Simulation summary

Within LAK on r2SCAN geometries, a Zn atom (bonded to 4 O; 3.64 Å from the defect) at an O vacancy holding one H (charge +1; as H on metal; the missing O was bonded to 1 Ga and 2 Zn; nearest metals Ga at 1.7 Å, Zn at 1.8 Å, Zn at 2.4 Å, Zn at 3.3 Å and Zn at 3.4 Å) in a-InGaZnO₄ (low density, 5.53 g/cc) (remark: such values missed their lab check; a learned potential made the glass) is found to have a zinc-67 quadrupolar coupling C_Q of 24.5 MHz.